Computed values

amorphous InGaZnO4 (a-InGaZnO4), In atom (neighbours O at 2.07, 2.12, 2.15 and 2.28 Å; H at 1.89 Å; nearest metal Ga at 3.14 Å; 1.89 Å from the defect) at interstitial H (charge -1; as H on metal; nearest metals In at 1.9 Å, In at 2.0 Å, Ga at 3.2 Å, Ga at 3.3 Å and Ga at 3.4 Å) by DFT-r2SCAN (remark: such values missed their lab check, which had only other elements; a learned potential made the glass; usually not the lowest form at this charge; includes a lasting rearrangement of the glass; the sign means little, as η is near 1) → quadrupole coupling C_Q of ¹¹⁵In -171 MHz, field-gradient asymmetry η 0.95
the aqueous cleavage of the Si-O bond of Si(OH)F2-OSiH3 (a cluster model of SiO2) by H3PO4, 3 further explicit waters, etchant at 1 mol/L, associative path by r²SCAN-D4/SMD//B3LYP-D4 (remark: this method missed its lab check) → Gibbs energy of the reactant complex relative to the separated reactants (25 °C) 4.9 kJ/mol, Gibbs energy of the first transition state relative to the separated reactants (Si-O forms, 25 °C) 31.5 kJ/mol, Gibbs energy of the first intermediate relative to the separated reactants (adduct, 25 °C) 22.0 kJ/mol, Gibbs energy of the second intermediate relative to the separated reactants (adduct, 25 °C) 40.9 kJ/mol, Gibbs energy of the third transition state relative to the separated reactants (Si-O breaks, 25 °C) 44.2 kJ/mol, Gibbs energy of the product complex relative to the separated reactants (25 °C) 31.8 kJ/mol
(101) surface of α-cristobalite SiO2 with a single-silanol density of 4.9 nm⁻², O atom (in a molecule with no bond to the surface; bonded to C; accepting 2 H bonds from O) of intact adsorbed hexafluoroacetylacetone (enol), adsorption density 0.61 nm⁻² by r²SCAN ΔSCF on r²SCAN+rVV10 geometries (remark: not checked against measurements) → core-level O 1s binding-energy shift (relative to O bonded to C in gaseous Hhfac) 0.01 eV, initial-state part of the O 1s shift (relative to O bonded to C in gaseous Hhfac) 0.75 eV, final-state (screening) part of the O 1s shift (relative to O bonded to C in gaseous Hhfac) -0.74 eV
pristine iridium (111) substrate, O atom (bonded to C, and to Ir of the surface; accepting an H bond from O) of intact adsorbed hexafluoroacetylacetone (enol), adsorption density 0.98 nm⁻² by r²SCAN ΔSCF on r²SCAN+rVV10 geometries (remark: its lab check passed, but had no case like this) → core-level O 1s binding energy (from the Fermi level, calibrated to one measured line) 530.38 eV
amorphous multicomponent oxide with In, Ga and Zn cations in a mole ratio of 5:1:6, O atom (bonded to 2 In and 3 Zn at 2.04 to 2.43 Å), no defects, quench #4 by LAK on r²SCAN geometries (remark: such values missed their lab check; a learned potential made the glass) → quadrupole coupling C_Q of ¹⁷O 1.41 MHz
gas-phase dissociative ionization e⁻ + TiCp(NH2) → Ti(NH2)⁺ + Cp + 2 e⁻ by PBE0-D3(BJ)//ωB97X-D3(BJ) (remark: not checked against measurements) → thermochemical threshold energy at 0 K 10.60 eV
P in place of one Si atom 2.6 Å below the Si/Ti-terminated Ti5Si3(0001) surface by RPBE on rescaled rev-vdW-DF2 geometries (remark: the same calculation in rev-vdW-DF2 missed its lab check on pure metals) → substitution energy (P taken from gaseous PH3 minus 3/2 H2, Si returned to solid Si) -0.75 eV, segregation energy (from the like site 5.1 Å deep, negative if this site is favored) 0.01 eV
gas-phase dissociative ionization e⁻ + WF5(SMe) → WF5 + SMe⁺ + 2 e⁻ by r²SCAN-D4//ωB97X-D3(BJ) (remark: not checked against measurements) → thermochemical threshold energy at 0 K 11.73 eV
cubic zinc sulfide (ZnS) (space group F-43m), coherent twin boundary on (111), rotation twin, 3% tensile strain normal to the plane, including the work done against that constant stress, repeat distance 36 Å by HSE06 on r²SCAN geometries (remark: not checked against measurements; a shift away from the gap comes only from the repetition) → calculated band gap narrowing -0.003 eV, valence band edge relative to the perfect crystal's 0.002 eV, conduction band edge relative to the perfect crystal's 0.005 eV
aqueous-phase Si–C bond cleavage by H2O in Si(OH)3-C(SiH3)3 (SiC or SiCO cluster model), pure water, 3 explicit water molecules added, direct reaction, no adduct formed by r²SCAN-D4/SMD//B3LYP-D4 (remark: this method missed its lab check) → Gibbs energy barrier at 25 °C (largest rise from the reactants or any minimum reached first) 108.8 kJ/mol, log10 of the Eyring rate per bond in s⁻¹ (25 °C, in pure water) -6.3
fluorite CoSi2 Σ11 (113)[1-10] symmetric tilt boundary with Ti replacing Co, boundary loaded with 1.07 solute atoms per nm² by DFT-r2SCAN (remark: not checked against measurements) → segregation energy from the same sort of site in bulk CoSi2 (negative if bound) (most stable site) -2.50 eV
w-GaN:Gd with Gd at 16.7% of cation sites, (0001) film, biaxial strain ε = -1%, one quasi-random cation arrangement in a Ga40Gd8N48 cell by r²SCAN+rVV10 (remark: this method missed its lab check) → optical permittivity perpendicular to c 5.84, optical permittivity along c 5.99
Cl-terminated Si(001)-(2×1) except at the reaction site, reaction SiCl2(g) → SiCl2* (addition to dangling bonds; the Si atom bridges the two sites) at the two atoms of one dimer (bare Ge and bare Ge), in-plane supercell area 2.36 nm² by r²SCAN+rVV10 → length of the new Si-Ge bond in the product (shorter of two) 2.36 Å, length of the new Si-Ge bond in the product (longer of two) 2.36 Å
the gas-phase reaction W(CO)5(PEt3) → W(CO)4(PEt3) + CO by a collision-limit estimate on ωB97M(2)//PBE0-D3(BJ) (remark: not checked against measurements) → log10 of an upper bound on the high-pressure rate constant in s⁻¹ (200 °C) -2.4, log10 of an upper bound on the high-pressure rate constant in s⁻¹ (300 °C) 1.2, log10 of an upper bound on the high-pressure rate constant in s⁻¹ (400 °C) 3.7
reaction MoCl4(g) + e⁻ → MoCl3⁺(g) + Cl(g) + 2e⁻ by ωB97M-V//ωB97X-D3(BJ) (remark: not checked against measurements) → thermochemical threshold energy at 0 K 12.41 eV
ion-pair production in the gas phase (e + ClF4 → ClF3⁺ + F⁻ + e) by r²SCAN-D4//ωB97X-D3(BJ) (remark: not checked against measurements) → thermochemical threshold energy at 0 K 9.95 eV
substitutional tin (Sn_Ga) with additional fluorine near the a-Al2O3/a-InGaZnO4 heterointerface, 0.6 Å into the a-InGaZnO4 from interface 1 by DFT-r2SCAN (remark: one site in one model; shallow levels aren't counted) → stable charge across the gap of amorphous InGaZnO4 0.00 e
bulk solid phase of MgF2 (space group P42/mnm), etch reaction MgF2(s) + 2 HCl(g) → MgCl2(g) + 2 HF(g) by rev-vdW-DF2//r²SCAN+rVV10 (remark: only r2SCAN+rVV10 has a lab check's verdict) → overall reaction energy per atom removed 3.54 eV
Ru(0001)/a-SiO2/Ru(0001) MIM structure with 1.1 added oxygen atoms per nm², O atom (bonded to 2 Si at 1.62 to 1.67 Å with an angle of 127°; 2.6 Å from the defect's centre; 4.1 Å into the amorphous SiO2 from the electrode's outer plane) at an O vacancy (3.8 Å into the amorphous SiO2 from the electrode's outer plane) in a stack by r²SCAN ΔSCF (remark: atoms' shifts narrowly missed their lab check; one small model of the interface; the oxide's binding energies are probably too high) → core-level O 1s binding energy (from the Fermi level, calibrated to one measured line) 532.31 eV
6-atom silver nucleus on the clean GaN(10-10) surface, prior to any reaction with the substrate by DFT-PBEsol (remark: the same calculation in r2SCAN+rVV10 missed its lab check; a larger cell may hold a lower, longer shape) → energy of the heaped or upright form less the flat-lying form -0.16 eV
amorphous SiO2 on the (-201) surface of β-Ga2O3, mean line of the regular O atoms inside the β-Ga2O3 in a stack by r²SCAN ΔSCF on HSE06 geometries (remark: one small model of the interface) → core-level O 1s binding energy (from the valence band maximum of β-Ga2O3, calibrated to one measured line) 528.67 eV
tetragonal molybdenum silicide (MoSi2) (space group I4/mmm), randomly placed Mo vacancies, 3.2 defects per 100 lattice sites, i.e. 10% of the Mo sublattice, static lattice, directionally averaged by LDA + Kubo-Greenwood on PBEsol geometries (remark: not checked against measurements; over 15% unsure, as the sampled cells differ; the extrapolation to zero broadening is over 20% unsure; the cells have too few levels near the Fermi level for a sure extrapolation; the true value may be far higher, owing to localization; the host has few or slow carriers, so it may be off severalfold) → residual resistivity 686 μΩ cm, residual resistivity per defect concentration 220 μΩ cm per % of sites
cubic Mo (space group Im-3m), free-standing 1.37 nm thick (111) film, thickness of 15 atomic planes by RPBE on rescaled r²SCAN geometries (remark: not checked against measurements) → excess energy over the bulk crystal (0 K) 0.412 eV/atom, excess energy per nominal surface area (0 K) 2.84 J/m²
pair of neutral F and Mg atoms in vacuum, lowest potential curve found, separated-atom asymptote set to zero by scalar-relativistic CCSD(T) (remark: not checked against measurements) → interaction energy (0.4 Å apart) 540.8 eV, interaction energy (0.45 Å apart) 388.4 eV, interaction energy (0.5 Å apart) 285.7 eV, interaction energy (0.6 Å apart) 166.3 eV, interaction energy (0.7 Å apart) 106.8 eV, interaction energy (0.8 Å apart) 73.52 eV